Computed values

Si vacancy with N in place of C beside it near the interface of SiO2 on the polar faces of 4H-SiC, 3.2 Å from the SiO<sub>2</sub>/4H-SiC(0001) Si-face interface (interface 1), on the 4H-SiC side | HISS (remark: one site in one model; the defect moves or rebonds away from this site; its rebonding leaves an atom further out short of a bond; a broken-symmetry spin state; the same calculation in HSE06 missed its lab check) | thermodynamic transition level ε(+3/0) relative to the 4H-SiC valence band maximum: 0.39 eV